Task: estimate the transition-state theory on HSE06-D3(BJ)//r2SCAN+rVV10 result for the etch step (*Ge)2(*GeH)Ge(OH) + HBr(g) → (*Ge)2GeBr(OH) + *GeH2 (HBr breaking the Ge-Ge dimer bond) on (100) face of germanium in the 2×1 reconstruction, with each dimer passivated by one OH and one H and OH confined to one side of the row (reacting Ge with initial Ge–O 1.80 Å and Ge–Ge 2.44, 2.45, 2.51 Å, 2.51 Å bond cleaved, 1.28 nm² supercell) (remark: r2SCAN+rVV10 missed its lab check on barriers; a higher saddle may lie on the way).
Answer: log10 reaction rate (s⁻¹ per free site, from gas, 1 Torr, 250 °C) -4.7 and log10 reaction rate (s⁻¹ per free site, from gas, 1 Torr, 600 °C) -1.7

Q: What does transition-state theory on r2SCAN+rVV10 give for the etch step (*C)2(*CF)CF + HF(g) → (*C)(*CF)CF2 + *CH (HF breaking the C-C back bond) on F-terminated diamond(100)-(2×1), one F per dimer atom (1.01 nm² surface cell) (remark: this method missed its lab check on barriers)?
A: The log10 reaction rate (s⁻¹ per free site, from gas, 1 Torr, 25 °C) is -109.7, the log10 reaction rate (s⁻¹ per free site, from gas, 1 Torr, 250 °C) is -61.6, the log10 reaction rate (s⁻¹ per free site, from gas, 1 Torr, 600 °C) is -35.9 and the log10 of the forward rate constant (s⁻¹) at 25 °C, starting from the adsorbed reactant is -103.4.

Q: What does transition-state theory on RPBE//r2SCAN+rVV10 give for the etch step O3(g) → O (on 1 S) + O2 (near the surface, with no covalent bond to it) (O3 breaking its O-O bond) on MoS₂ (monolayer) (1.40 nm² surface cell) (remark: not checked against measurements; a spin crossing wasn't calculated)?
A: The log10 of the rate per empty site in s⁻¹ for gas-phase reactant at 1 Torr crossing the barrier at 25 °C is -11.5, the log10 of the rate per empty site in s⁻¹ for gas-phase reactant at 1 Torr crossing the barrier at 250 °C is -5.3 and the log10 of the rate per empty site in s⁻¹ for gas-phase reactant at 1 Torr crossing the barrier at 600 °C is -1.8.

Q: What does transition-state theory on r2SCAN+rVV10 give for the etch step (*O)SiF3 + FNO(g) → *ONO + SiF4(g) (FNO breaking the last Si-O back bond; once the site has reacted with 1 HF) on α-quartz SiO₂(0001) slab at a geminal hydroxyl coverage of 9.7 OH/nm² (1.44 nm² surface cell) (remark: this method missed its lab check on barriers; a lower path may exist)?
A: The log10 reaction rate (s⁻¹ per free site, from gas, 1 Torr, 25 °C) is -9.9, the log10 reaction rate (s⁻¹ per free site, from gas, 1 Torr, 250 °C) is -5.5, the log10 reaction rate (s⁻¹ per free site, from gas, 1 Torr, 600 °C) is -2.9, the common logarithm of the rate constant in s⁻¹ at 25 °C for barrier crossing from an intermediate is -2.9, the common logarithm of the rate constant in s⁻¹ at 250 °C for barrier crossing from an intermediate is 4.0 and the common logarithm of the rate constant in s⁻¹ at 600 °C for barrier crossing from an intermediate is 7.7.

Task: estimate the transition-state theory on RPBE//r2SCAN+rVV10 result for the reaction Ga(CH3)3(g) + H* → Ga(CH3)2* + CH4(g) (exchange with a surface group; the two bonds swap partners) at a surface Ge atom next to Ge on H-terminated Si(001)-(2×1) (2.36 nm² supercell) (remark: not checked against measurements).
Answer: log10 reaction rate (s⁻¹ per free site, from the gas, 1 Torr, 400 °C) -8.5, log10 reaction rate (s⁻¹ per free site, from the gas, 1 Torr, 600 °C) -6.2, log10 reaction rate (s⁻¹ per free site, from the gas, 1 Torr, 800 °C) -4.8 and log10 reaction rate (s⁻¹ per free site, from the gas, 1 Torr, 1000 °C) -3.7

Q: What does transition-state theory on HSE06-D3(BJ)//r2SCAN+rVV10 give for the reaction (O)2AlMe* + H2O → (O)2Al(OH)* + CH4 (co-reactant's ligand exchange; following O-H* + AlMe3 → O-AlMe2* + CH4 and then O-H* + O-AlMe2* → (O)2AlMe* + CH4; the grafted Al is bonded to two O and one OH of the surface) on hydroxylated α-Al2O3(0001), with 15.3 bridging OH per nm² (1.37 nm² cell) (remark: r2SCAN+rVV10 missed its lab check on barriers)?
A: The base-10 logarithm of the per-site rate (s⁻¹, per free site) of barrier crossing from the gas at 1 Torr and 100 °C is -5.8, the base-10 logarithm of the per-site rate (s⁻¹, per free site) of barrier crossing from the gas at 1 Torr and 200 °C is -4.2, the base-10 logarithm of the per-site rate (s⁻¹, per free site) of barrier crossing from the gas at 1 Torr and 300 °C is -3.2, the base-10 logarithm of the per-site rate (s⁻¹, per free site) of barrier crossing from the gas at 1 Torr and 400 °C is -2.4, the base-10 logarithm of the rate constant (s⁻¹) at 100 °C, with the adsorbed state as the initial state is -3.3 and the base-10 logarithm of the rate constant (s⁻¹) at 200 °C, with the adsorbed state as the initial state is 0.0.

Task: estimate the transition-state theory on r2SCAN+rVV10 result for the etch step (*N)2(*NH)SiBr + H2O(g) → (*N)2(*NH)Si(OH) + HBr(g) (H2O replacing Br) on (0001) surface of β-Si₃N₄ terminated by NH₂ (6.0 nm⁻²) and NH (6.0 nm⁻²) (1.50 nm² surface cell) (remark: this method missed its lab check on barriers; the saddle may be that of another motion).
Answer: log10 reaction rate (s⁻¹ per free site, from gas, 1 Torr, 25 °C) -13.7, log10 reaction rate (s⁻¹ per free site, from gas, 1 Torr, 250 °C) -6.3, log10 reaction rate (s⁻¹ per free site, from gas, 1 Torr, 600 °C) -2.2, log10 of the forward rate constant (s⁻¹) at 25 °C, starting from the adsorbed reactant -11.2, log10 of the forward rate constant (s⁻¹) at 250 °C, starting from the adsorbed reactant -0.3 and log10 of the forward rate constant (s⁻¹) at 600 °C, starting from the adsorbed reactant 5.5

Task: estimate the transition-state theory on RPBE//r2SCAN+rVV10 result for the etch step Cl2(g) → Cl (held as an anion, near the surface but with no covalent bond to it) + Cl (on the site's own Si and its neighbour Si), with the surface's Si-Si (the named bond) parted (the first reaction of Cl2 near the Si-Si dimer bond of (*Si)2(*SiCl)SiCl; biaxially strained by -2%) on chlorine-passivated Si(100)-2×1 surface with one chlorine atom on each dimer atom (1.14 nm² surface cell) (remark: r2SCAN+rVV10 missed its lab check on barriers; another bond may react more easily).
Answer: log10 reaction rate (s⁻¹ per free site, from gas, 1 Torr, 25 °C) -22.1, log10 reaction rate (s⁻¹ per free site, from gas, 1 Torr, 250 °C) -11.6 and log10 reaction rate (s⁻¹ per free site, from gas, 1 Torr, 600 °C) -5.8

Q: What does transition-state theory on rev-vdW-DF2//r2SCAN+rVV10 give for the reaction SbH3(g) → SbH2* + H* (dissociative adsorption; SbH2 goes to the Ge atom and H to the Sn atom) at neighbouring atoms of two dimers in one row (bare Ge and bare Sn) on clean Ge(001)-(2×1) (2.56 nm² surface cell) (remark: r2SCAN+rVV10 missed its lab check on barriers; a barrierless path may exist)?
A: The base-10 logarithm of the per-site rate (s⁻¹, per free site) of barrier crossing from the gas at 1 Torr and 300 °C is 3.2, the base-10 logarithm of the per-site rate (s⁻¹, per free site) of barrier crossing from the gas at 1 Torr and 400 °C is 3.0, the base-10 logarithm of the per-site rate (s⁻¹, per free site) of barrier crossing from the gas at 1 Torr and 500 °C is 2.9, the base-10 logarithm of the rate constant (s⁻¹) at 300 °C, with the adsorbed state as the initial state is 8.6, the base-10 logarithm of the rate constant (s⁻¹) at 400 °C, with the adsorbed state as the initial state is 9.1 and the base-10 logarithm of the rate constant (s⁻¹) at 500 °C, with the adsorbed state as the initial state is 9.5.

Q: What does transition-state theory on RPBE//r2SCAN+rVV10 give for the ligand transfer O* + PCl3 → O-PCl2* + Cl*, which hands Cl to a top Ti atom (originally bonded to 5 O) on bare rutile TiO2(110) (1.15 nm² cell) (remark: not checked against measurements; a higher saddle may lie on the way; a lower path may exist; a spin crossing wasn't calculated; its electronic state is in doubt; other bonds change too; sensitive to the slab's thickness; the saddle covers only a later part of the step)?
A: The log10 of the rate per empty site in s⁻¹ for gas-phase reactant at 1 Torr crossing the barrier at 150 °C is -18.2, the log10 of the rate per empty site in s⁻¹ for gas-phase reactant at 1 Torr crossing the barrier at 250 °C is -15.0 and the log10 of the rate per empty site in s⁻¹ for gas-phase reactant at 1 Torr crossing the barrier at 350 °C is -12.8.

Q: What does transition-state theory on rev-vdW-DF2//r2SCAN+rVV10 give for the reaction O-Hf(C5H5)(NMe2)2* + H2O → O-Hf(C5H5)(NMe2)(OH)* + HNMe2 (co-reactant's ligand exchange; following O-H* + HfCp(NMe2)3 → O-Hf(C5H5)(NMe2)2* + HNMe2; the grafted Hf is bonded to two O of the surface) on amorphous InGaZnO₄ with an areal OH density of 6.9 groups/nm² (1.16 nm² surface cell) (remark: r2SCAN+rVV10 missed its lab check on barriers; a higher saddle may lie on the way; a lower path may exist; one patch of a glass that a learned potential made; the products lie above the transition state; the saddle may be that of another motion)?
A: The base-10 logarithm of the per-site rate (s⁻¹, per free site) of barrier crossing from the gas at 1 Torr and 100 °C is 4.7, the base-10 logarithm of the per-site rate (s⁻¹, per free site) of barrier crossing from the gas at 1 Torr and 200 °C is 4.4, the base-10 logarithm of the per-site rate (s⁻¹, per free site) of barrier crossing from the gas at 1 Torr and 300 °C is 4.2, the base-10 logarithm of the per-site rate (s⁻¹, per free site) of barrier crossing from the gas at 1 Torr and 400 °C is 4.1, the base-10 logarithm of the rate constant (s⁻¹) at 100 °C, with the adsorbed state as the initial state is 4.8 and the base-10 logarithm of the rate constant (s⁻¹) at 200 °C, with the adsorbed state as the initial state is 6.8.

Task: estimate the transition-state theory on r2SCAN+rVV10 result for the ligand transfer F* + WCl6 → Cl* + WFCl5, which hands Cl to a top Hf atom (originally bonded to 6 F) on HfF₄(100) slab (1.52 nm² surface cell) (remark: this method missed its lab check on barriers).
Answer: log10 of the rate per empty site in s⁻¹ for gas-phase reactant at 1 Torr crossing the barrier at 150 °C 0.2, log10 of the rate per empty site in s⁻¹ for gas-phase reactant at 1 Torr crossing the barrier at 250 °C 0.2, log10 of the rate per empty site in s⁻¹ for gas-phase reactant at 1 Torr crossing the barrier at 350 °C 0.2, base-10 logarithm of the forward rate constant in s⁻¹ at 150 °C, with the adsorbed state as the initial state 2.6, base-10 logarithm of the forward rate constant in s⁻¹ at 250 °C, with the adsorbed state as the initial state 4.5 and base-10 logarithm of the forward rate constant in s⁻¹ at 350 °C, with the adsorbed state as the initial state 5.7

Q: What does transition-state theory on rev-vdW-DF2//r2SCAN+rVV10 give for the reaction GeH4(g) → GeH3* + H* (dissociative adsorption; GeH3 goes to the Ga atom and H to the P atom) at two bonded surface atoms (bare Ga and bare P) on adsorbate-free GaP(110) (1.25 nm² supercell) (remark: r2SCAN+rVV10 missed its lab check on barriers)?
A: The log10 reaction rate (s⁻¹ per free site, from the gas, 1 Torr, 400 °C) is -2.7, the log10 reaction rate (s⁻¹ per free site, from the gas, 1 Torr, 550 °C) is -1.5, the log10 reaction rate (s⁻¹ per free site, from the gas, 1 Torr, 700 °C) is -0.6, the log_10 k(400 °C) for barrier crossing by the adsorbed reactant (k in s⁻¹) is 4.4, the log_10 k(550 °C) for barrier crossing by the adsorbed reactant (k in s⁻¹) is 5.9 and the log_10 k(700 °C) for barrier crossing by the adsorbed reactant (k in s⁻¹) is 7.0.

Task: estimate the transition-state theory on HSE06-D3(BJ)//r2SCAN+rVV10 result for the etch step HF(g) → F (on 1 W) + H (on 1 O) (HF splitting its H-F bond, starting over W and O) on bare (001) surface of monoclinic WO₃ (1.08 nm² surface cell) (remark: not checked against measurements).
Answer: log10 of the rate per empty site in s⁻¹ for gas-phase reactant at 1 Torr crossing the barrier at 250 °C 4.7, log10 of the rate per empty site in s⁻¹ for gas-phase reactant at 1 Torr crossing the barrier at 600 °C 3.5, base-10 logarithm of the forward rate constant in s⁻¹ at 25 °C, with the adsorbed state as the initial state 9.2, base-10 logarithm of the forward rate constant in s⁻¹ at 250 °C, with the adsorbed state as the initial state 10.6 and base-10 logarithm of the forward rate constant in s⁻¹ at 600 °C, with the adsorbed state as the initial state 11.3

Q: What does transition-state theory on RPBE//r2SCAN+rVV10 give for the reaction H2S → SH* + H* (dissociative adsorption) on bare InAs(110) (1.57 nm² cell) (remark: r2SCAN+rVV10 missed its lab check on barriers)?
A: The base-10 logarithm of the per-site rate (s⁻¹, per free site) of barrier crossing from the gas at 1 Torr and 100 °C is -6.7, the base-10 logarithm of the per-site rate (s⁻¹, per free site) of barrier crossing from the gas at 1 Torr and 200 °C is -4.9, the base-10 logarithm of the per-site rate (s⁻¹, per free site) of barrier crossing from the gas at 1 Torr and 300 °C is -3.7, the base-10 logarithm of the per-site rate (s⁻¹, per free site) of barrier crossing from the gas at 1 Torr and 400 °C is -2.8, the base-10 logarithm of the rate constant (s⁻¹) at 100 °C, with the adsorbed state as the initial state is 1.3 and the base-10 logarithm of the rate constant (s⁻¹) at 200 °C, with the adsorbed state as the initial state is 3.6.

Q: What does transition-state theory on ωB97M-V//r2SCAN+rVV10 give for the ligand transfer F* + TiCl4 → Cl* + TiFCl3, which hands Cl to a top Sn atom (originally bonded to 6 F; already with 2 Cl in place of as many F) on SnF₄(001) slab (1.65 nm² surface cell) (remark: r2SCAN+rVV10 missed its lab check on barriers; a higher saddle may lie on the way; a lower path may exist)?
A: The log10 of the rate per empty site in s⁻¹ for gas-phase reactant at 1 Torr crossing the barrier at 150 °C is -7.2, the log10 of the rate per empty site in s⁻¹ for gas-phase reactant at 1 Torr crossing the barrier at 250 °C is -5.9, the log10 of the rate per empty site in s⁻¹ for gas-phase reactant at 1 Torr crossing the barrier at 350 °C is -5.0, the base-10 logarithm of the forward rate constant in s⁻¹ at 150 °C, with the adsorbed state as the initial state is -0.1, the base-10 logarithm of the forward rate constant in s⁻¹ at 250 °C, with the adsorbed state as the initial state is 2.0 and the base-10 logarithm of the forward rate constant in s⁻¹ at 350 °C, with the adsorbed state as the initial state is 3.5.

Q: What does transition-state theory on HSE06-D3(BJ)//r2SCAN+rVV10 give for the reaction NH2* + H2O → OH* + NH3 (surface group's replacement) on amorphous Si2N2O with 1.7 NH2, 3.4 OH and 3.4 NH per nm² (1.18 nm² supercell) (remark: not checked against measurements; its edge-sharing tetrahedra may be unusually reactive; one patch of a glass that a learned potential made)?
A: The log10 reaction rate (s⁻¹ per free site, from the gas, 1 Torr, 100 °C) is -4.6, the log10 reaction rate (s⁻¹ per free site, from the gas, 1 Torr, 200 °C) is -3.3, the log10 reaction rate (s⁻¹ per free site, from the gas, 1 Torr, 300 °C) is -2.5, the log10 reaction rate (s⁻¹ per free site, from the gas, 1 Torr, 400 °C) is -1.9, the log_10 k(100 °C) for barrier crossing by the adsorbed reactant (k in s⁻¹) is -3.9 and the log_10 k(200 °C) for barrier crossing by the adsorbed reactant (k in s⁻¹) is -0.4.

Q: What does transition-state theory on RPBE//r2SCAN+rVV10 give for the reaction GaCl3(g) → GaCl2* + Cl* (dissociative adsorption; GaCl2 goes to the Ga atom and Cl to the As atom) at two top atoms that face each other across a trough (bare Ga and bare As) on clean (110)-oriented GaAs surface (1.35 nm² surface cell) (remark: r2SCAN+rVV10 missed its lab check on barriers; a higher saddle may lie on the way)?
A: The base-10 logarithm of the per-site rate (s⁻¹, per free site) of barrier crossing from the gas at 1 Torr and 550 °C is -5.7, the base-10 logarithm of the per-site rate (s⁻¹, per free site) of barrier crossing from the gas at 1 Torr and 700 °C is -4.5, the base-10 logarithm of the rate constant (s⁻¹) at 400 °C, with the adsorbed state as the initial state is -2.0, the base-10 logarithm of the rate constant (s⁻¹) at 550 °C, with the adsorbed state as the initial state is 0.8 and the base-10 logarithm of the rate constant (s⁻¹) at 700 °C, with the adsorbed state as the initial state is 2.8.

Q: What does transition-state theory on ωB97M-V//r2SCAN+rVV10 give for the ligand transfer F* + Al(CH3)3 → CH3* + AlF(CH3)2, which hands CH3 to a top Zr atom (originally bonded to 6 F) on β-ZrF₄ (1̄11) facet (1.80 nm² surface cell) (remark: r2SCAN+rVV10 missed its lab check on barriers; a higher saddle may lie on the way; a lower path may exist; the products lie above the transition state)?
A: The log10 of the rate per empty site in s⁻¹ for gas-phase reactant at 1 Torr crossing the barrier at 150 °C is 4.5, the log10 of the rate per empty site in s⁻¹ for gas-phase reactant at 1 Torr crossing the barrier at 250 °C is 3.6, the log10 of the rate per empty site in s⁻¹ for gas-phase reactant at 1 Torr crossing the barrier at 350 °C is 3.0, the base-10 logarithm of the forward rate constant in s⁻¹ at 150 °C, with the adsorbed state as the initial state is 8.3, the base-10 logarithm of the forward rate constant in s⁻¹ at 250 °C, with the adsorbed state as the initial state is 9.1 and the base-10 logarithm of the forward rate constant in s⁻¹ at 350 °C, with the adsorbed state as the initial state is 9.7.

Task: estimate the transition-state theory on RPBE//r2SCAN+rVV10 result for the ligand transfer Cl* + SiI(CH3)3 → I* + SiCl(CH3)3, which hands I to a top Hf atom (originally bonded to 4 O and 3 Cl) on m-HfO₂(1̄11) chlorinated to 9.2 Cl per nm² (1.31 nm² surface cell) (remark: r2SCAN+rVV10 missed its lab check on barriers; a lower path may exist; includes the strain of a crowded layer).
Answer: log10 of the rate per empty site in s⁻¹ for gas-phase reactant at 1 Torr crossing the barrier at 150 °C -35.1, log10 of the rate per empty site in s⁻¹ for gas-phase reactant at 1 Torr crossing the barrier at 250 °C -28.4 and log10 of the rate per empty site in s⁻¹ for gas-phase reactant at 1 Torr crossing the barrier at 350 °C -23.8

Task: estimate the transition-state theory on rev-vdW-DF2//r2SCAN+rVV10 result for the reaction O-TiCl3* + H2O → O-TiCl2(OH)* + HCl (co-reactant's ligand exchange; following O-H* + TiCl4 → O-TiCl3* + HCl; the grafted Ti is bonded to two O and one OH of the surface) on amorphous Ta2O5 with 4.7 OH per nm² (1.27 nm² cell) (remark: r2SCAN+rVV10 missed its lab check on barriers; a higher saddle may lie on the way; one patch of a glass that a learned potential made; the barrier may be largely the molecule's release from another site; the products lie above the transition state).
Answer: log10 reaction rate (s⁻¹ per free site, from the gas, 1 Torr, 100 °C) 0.1, log10 reaction rate (s⁻¹ per free site, from the gas, 1 Torr, 200 °C) 0.5, log10 reaction rate (s⁻¹ per free site, from the gas, 1 Torr, 300 °C) 0.8, log10 reaction rate (s⁻¹ per free site, from the gas, 1 Torr, 400 °C) 1.1, log_10 k(100 °C) for barrier crossing by the adsorbed reactant (k in s⁻¹) 0.5 and log_10 k(200 °C) for barrier crossing by the adsorbed reactant (k in s⁻¹) 3.0

Q: What does transition-state theory on ωB97M-V//r2SCAN+rVV10 give for the reaction PH3(g) → PH2* + H* (dissociative adsorption; PH2 goes to the Al atom and H to the As atom) at two bonded surface atoms (bare Al and bare As) on clean GaAs(110) (1.35 nm² cell) (remark: r2SCAN+rVV10 missed its lab check on barriers)?
A: The base-10 logarithm of the per-site rate (s⁻¹, per free site) of barrier crossing from the gas at 1 Torr and 400 °C is -2.9, the base-10 logarithm of the per-site rate (s⁻¹, per free site) of barrier crossing from the gas at 1 Torr and 550 °C is -1.9, the base-10 logarithm of the per-site rate (s⁻¹, per free site) of barrier crossing from the gas at 1 Torr and 700 °C is -1.1, the base-10 logarithm of the rate constant (s⁻¹) at 400 °C, with the adsorbed state as the initial state is 0.8, the base-10 logarithm of the rate constant (s⁻¹) at 550 °C, with the adsorbed state as the initial state is 2.9 and the base-10 logarithm of the rate constant (s⁻¹) at 700 °C, with the adsorbed state as the initial state is 4.4.

Task: estimate the transition-state theory on r2SCAN+rVV10 result for the etch step Br2(g) → Br (on 1 Ge) + Br (on 1 O) (Br2 breaking its Br-Br bond) on bare (110) surface of rutile GeO₂ (1.07 nm² surface cell) (remark: not checked against measurements; may be too low, as electrons may enter the slab's coarsely sampled conduction band; sensitive to the slab's thickness).
Answer: log10 reaction rate (s⁻¹ per free site, from gas, 1 Torr, 250 °C) -2.6, log10 reaction rate (s⁻¹ per free site, from gas, 1 Torr, 600 °C) -0.8, log10 of the forward rate constant (s⁻¹) at 25 °C, starting from the adsorbed reactant -7.0, log10 of the forward rate constant (s⁻¹) at 250 °C, starting from the adsorbed reactant 1.2 and log10 of the forward rate constant (s⁻¹) at 600 °C, starting from the adsorbed reactant 5.5

Q: What does transition-state theory on r2SCAN+rVV10 give for the reaction O-ZnMe* + H2O → O-Zn(OH)* + CH4 (co-reactant's ligand exchange; following O-H* + ZnMe2 → O-ZnMe* + CH4; the grafted Zn is bonded to one O and one OH of the surface) on hydroxylated rutile SnO₂(110) with 4.7 terminal OH and 4.7 bridging OH per nm² (1.29 nm² surface cell) (remark: this method missed its lab check on barriers; sensitive to the slab's thickness)?
A: The base-10 logarithm of the per-site rate (s⁻¹, per free site) of barrier crossing from the gas at 1 Torr and 200 °C is -0.9, the base-10 logarithm of the per-site rate (s⁻¹, per free site) of barrier crossing from the gas at 1 Torr and 300 °C is -0.6, the base-10 logarithm of the per-site rate (s⁻¹, per free site) of barrier crossing from the gas at 1 Torr and 400 °C is -0.4, the base-10 logarithm of the rate constant (s⁻¹) at 100 °C, with the adsorbed state as the initial state is -1.3, the base-10 logarithm of the rate constant (s⁻¹) at 200 °C, with the adsorbed state as the initial state is 1.5 and the base-10 logarithm of the rate constant (s⁻¹) at 300 °C, with the adsorbed state as the initial state is 3.4.

Q: What does transition-state theory on rev-vdW-DF2//r2SCAN+rVV10 give for the ligand transfer Cl* + Al(CH3)3 → CH3* + AlCl(CH3)2, which hands CH3 to a top La atom (originally bonded to 8 Cl) on LaCl₃(101̄0) slab (1.96 nm² surface cell) (remark: r2SCAN+rVV10 missed its lab check on barriers; a lower path may exist; the products lie above the transition state)?
A: The log10 of the rate per empty site in s⁻¹ for gas-phase reactant at 1 Torr crossing the barrier at 150 °C is -9.0, the log10 of the rate per empty site in s⁻¹ for gas-phase reactant at 1 Torr crossing the barrier at 250 °C is -7.5, the log10 of the rate per empty site in s⁻¹ for gas-phase reactant at 1 Torr crossing the barrier at 350 °C is -6.5, the base-10 logarithm of the forward rate constant in s⁻¹ at 150 °C, with the adsorbed state as the initial state is -4.7, the base-10 logarithm of the forward rate constant in s⁻¹ at 250 °C, with the adsorbed state as the initial state is -1.5 and the base-10 logarithm of the forward rate constant in s⁻¹ at 350 °C, with the adsorbed state as the initial state is 0.7.

Task: estimate the transition-state theory on HSE06-D3(BJ)//r2SCAN+rVV10 result for the ligand transfer Cl* + SiI(CH3)3 → I* + SiCl(CH3)3, which hands I to a top Cu atom (originally bonded to 3 Cl) on CuCl(110) slab (1.60 nm² surface cell) (remark: r2SCAN+rVV10 missed its lab check on barriers; the whole slab distorted, so it may not be the real surface).
Answer: log10 of the rate per empty site in s⁻¹ for gas-phase reactant at 1 Torr crossing the barrier at 150 °C -4.0, log10 of the rate per empty site in s⁻¹ for gas-phase reactant at 1 Torr crossing the barrier at 250 °C -3.2, log10 of the rate per empty site in s⁻¹ for gas-phase reactant at 1 Torr crossing the barrier at 350 °C -2.7, base-10 logarithm of the forward rate constant in s⁻¹ at 150 °C, with the adsorbed state as the initial state -2.8, base-10 logarithm of the forward rate constant in s⁻¹ at 250 °C, with the adsorbed state as the initial state 0.0 and base-10 logarithm of the forward rate constant in s⁻¹ at 350 °C, with the adsorbed state as the initial state 2.0

Task: estimate the transition-state theory on RPBE//r2SCAN+rVV10 result for the etch step (*Si)3CH + NF2(g) → (*Si)3C• + NHF2(g) (NF2• taking H) on (0001̄) face of 4H-SiC with one hydrogen atom bonded to every surface carbon atom (0.98 nm² surface cell) (remark: r2SCAN+rVV10 missed its lab check on barriers; on the hexagonally stacked one of this polytype's two terraces; semilocal DFT tends to lower or remove radicals' barriers; the products lie above the transition state).
Answer: log10 reaction rate (s⁻¹ per free site, from gas, 1 Torr, 25 °C) -13.2, log10 reaction rate (s⁻¹ per free site, from gas, 1 Torr, 250 °C) -6.4 and log10 reaction rate (s⁻¹ per free site, from gas, 1 Torr, 600 °C) -2.6

Task: estimate the transition-state theory on RPBE//r2SCAN+rVV10 result for the reaction As(CH3)3(g) → As(CH3)2* + CH3* (dissociative adsorption; As(CH3)2 goes to the As atom and CH3 to the Al atom) at two bonded surface atoms (bare Al and bare As) on adsorbate-free AlAs(110) (1.36 nm² supercell) (remark: r2SCAN+rVV10 missed its lab check on barriers).
Answer: log10 reaction rate (s⁻¹ per free site, from the gas, 1 Torr, 400 °C) -10.9, log10 reaction rate (s⁻¹ per free site, from the gas, 1 Torr, 550 °C) -8.6, log10 reaction rate (s⁻¹ per free site, from the gas, 1 Torr, 700 °C) -7.0, log_10 k(400 °C) for barrier crossing by the adsorbed reactant (k in s⁻¹) -1.2, log_10 k(550 °C) for barrier crossing by the adsorbed reactant (k in s⁻¹) 1.4 and log_10 k(700 °C) for barrier crossing by the adsorbed reactant (k in s⁻¹) 3.3

Task: estimate the transition-state theory on HSE06-D3(BJ)//r2SCAN+rVV10 result for the reaction Ge2H6(g) → GeH3* + GeH3* (dissociative adsorption) at the two atoms of one dimer (bare Si and bare Si) on Si₀.₇₅Ge₀.₂₅(001)-2×1 with co-adsorbed H on surrounding sites (2.41 nm² surface cell) (remark: r2SCAN+rVV10 missed its lab check on barriers; a lower path may exist; a structure isn't fully relaxed; one random arrangement of the alloy).
Answer: base-10 logarithm of the per-site rate (s⁻¹, per free site) of barrier crossing from the gas at 1 Torr and 400 °C 0.6, base-10 logarithm of the per-site rate (s⁻¹, per free site) of barrier crossing from the gas at 1 Torr and 600 °C 1.1, base-10 logarithm of the per-site rate (s⁻¹, per free site) of barrier crossing from the gas at 1 Torr and 800 °C 1.4, base-10 logarithm of the per-site rate (s⁻¹, per free site) of barrier crossing from the gas at 1 Torr and 1000 °C 1.7, base-10 logarithm of the rate constant (s⁻¹) at 400 °C, with the adsorbed state as the initial state 6.7 and base-10 logarithm of the rate constant (s⁻¹) at 600 °C, with the adsorbed state as the initial state 8.2

Task: estimate the transition-state theory on r2SCAN+rVV10 result for the reaction H2(g) + CH3* → H* + CH4(g) (exchange with a surface group; the molecule's H atom bonds to the surface group's C atom, and the rest of the molecule stays on the surface) at a surface In atom on otherwise clean InP(110) (a neighbouring P bears H, 1.47 nm² cell) (remark: not checked against measurements).
Answer: base-10 logarithm of the per-site rate (s⁻¹, per free site) of barrier crossing from the gas at 1 Torr and 400 °C -5.1, base-10 logarithm of the per-site rate (s⁻¹, per free site) of barrier crossing from the gas at 1 Torr and 550 °C -3.6 and base-10 logarithm of the per-site rate (s⁻¹, per free site) of barrier crossing from the gas at 1 Torr and 700 °C -2.5

Task: estimate the transition-state theory on rev-vdW-DF2//r2SCAN+rVV10 result for the reaction O-H* + InMe3 → O-InMe2* + CH4 (first ligand exchange) on GaN (0001) terminated by OH on 75% of the top Ga sites and H₂O on the other 25% (1.05 nm² surface cell) (remark: r2SCAN+rVV10 missed its lab check on barriers; other bonds change too; the polar slab has an unscreened field).
Answer: base-10 logarithm of the per-site rate (s⁻¹, per free site) of barrier crossing from the gas at 1 Torr and 200 °C 4.0, base-10 logarithm of the per-site rate (s⁻¹, per free site) of barrier crossing from the gas at 1 Torr and 300 °C 3.2, base-10 logarithm of the per-site rate (s⁻¹, per free site) of barrier crossing from the gas at 1 Torr and 400 °C 2.7, base-10 logarithm of the rate constant (s⁻¹) at 100 °C, with the adsorbed state as the initial state 9.9, base-10 logarithm of the rate constant (s⁻¹) at 200 °C, with the adsorbed state as the initial state 10.5 and base-10 logarithm of the rate constant (s⁻¹) at 300 °C, with the adsorbed state as the initial state 10.9

Task: estimate the transition-state theory on ωB97M-V//r2SCAN+rVV10 result for the etch step COF2(g) → COF (on 1 S) + F (on 1 Zn) (COF2 breaking its C-F bond) on bare ZnS(110) (zinc-blende phase) (1.22 nm² surface cell) (remark: not checked against measurements; a lower path may exist).
Answer: log10 of the rate per empty site in s⁻¹ for gas-phase reactant at 1 Torr crossing the barrier at 25 °C -10.0, log10 of the rate per empty site in s⁻¹ for gas-phase reactant at 1 Torr crossing the barrier at 250 °C -5.3, log10 of the rate per empty site in s⁻¹ for gas-phase reactant at 1 Torr crossing the barrier at 600 °C -2.6, base-10 logarithm of the forward rate constant in s⁻¹ at 25 °C, with the adsorbed state as the initial state -7.5, base-10 logarithm of the forward rate constant in s⁻¹ at 250 °C, with the adsorbed state as the initial state 0.8 and base-10 logarithm of the forward rate constant in s⁻¹ at 600 °C, with the adsorbed state as the initial state 5.2